Simulation summary

* Ti$_2$NiAl$_3$, (10-10)-oriented slab, thickness ≈ 9 Å, indices referred to the ordered cell, Si substituted for the outermost Al: WC work function φ 3.78 eV
* WMoGe2 in P-6m2, (11-20) surface, 11.1 Å film: DFT (r2SCAN) work function φ 4.53 eV
* Hf$_5$Zn in Cmmm, (010) face, t$_{film}$ = 6.5 Å: DFT (PBEsol) work function φ 3.99 eV
* Rh$_5$Ge$_2$Si in Pbam, (100) face, t$_{film}$ = 10.7 Å: HISS work function φ 4.63 eV
* Ti$_2$Nb$_3$Ru$_5$ in C2/m, (100) face, t$_{film}$ = 6.5 Å: DFT (r2SCAN) work function φ 3.80 eV
* Ni$_3$Sn$_2$ in R-3m, (10-11) face, t$_{film}$ = 4.4 Å: DFT (r2SCAN) work function φ 4.54 eV
* EuHgPb in P6$_3$mc, (10-10) face, t$_{film}$ = 17.2 Å: HSEsol work function φ 4.24 eV
* Hf$_2$NbAg in P4/mmm, (110) face, t$_{film}$ = 7.1 Å: hybrid DFT (HSE06) work function φ 4.20 eV
* Hf$_3$Pt$_2$PdZnIn$_2$ in Amm2, (010) face, t$_{film}$ = 12.9 Å: r2SCAN+SOC work function φ 4.31 eV
* Y2Sb in I4/mmm, (100) surface, 4.4 Å film: r2SCAN+D3(BJ)-ATM+SOC work function φ 3.27 eV
* Ti2Co in I4/mcm, (100) surface, 8.7 Å film: r2SCAN+rVV10 work function φ 2.85 eV
* V$_8$Au in I4/mmm, (101) face, t$_{film}$ = 5.8 Å: DFT (PBEsol) work function φ 3.96 eV
* HfZr2 in P6/mmm, (10-11) surface, 10.0 Å film: DFT (r2SCAN) work function φ 3.87 eV
* Pd5NiGeSi2 in Amm2, (010) surface, 16.9 Å film: HSE03 work function φ 4.63 eV
* CaCo2P2, (100) film, about 8 Å thick (on the ordered crystal's own axes), with Mg for the outermost Ca: DFT (r2SCAN) work function φ 4.43 eV
* TiTa in Cmmm, (100) face, t$_{film}$ = 6.9 Å: DFT (r2SCAN) (remark: doubtful: the cells may differ in a second way, such as a distortion that only some of them made, so their differences needn't come from the stated change) work function φ 4.77 eV
* Hf4VN4 in I4/m, (110) surface, 19.5 Å film: hybrid DFT (HSE06) work function φ 2.73 eV
* Sc$_2$BiO$_2$ in I4/mmm, (101) face, t$_{film}$ = 10.5 Å: hybrid DFT (HSE06) (remark: doubtful) work function φ 2.58 eV
* PtPdTeSe$_3$ in Pc, (010) face, t$_{film}$ = 12.0 Å: hybrid DFT (HSE06) work function φ 4.74 eV
* TiTaO$_4$, (010)-oriented slab, with a thickness of about 11 Å, orientation given in the ordered crystal's own axes: DFT (PBEsol) work function φ 4.12 eV
* Zr$_3$Ti$_3$Ge$_2$Si in P-62m, (10-10) face, t$_{film}$ = 6.1 Å: DFT (PBEsol) work function φ 3.67 eV
* Ti$_3$Pd$_2$ in P4/mmm, (101) face, t$_{film}$ = 11.2 Å: N12 (remark: doubtful) work function φ 3.78 eV
* CoCu$_4$ in R-3m, (10-11) face, t$_{film}$ = 8.6 Å: DFT (PBEsol) work function φ 4.60 eV
* SrCa$_2$Au$_3$ in P4/mmm, (110) face, t$_{film}$ = 5.1 Å: r2SCAN+SOC work function φ 2.51 eV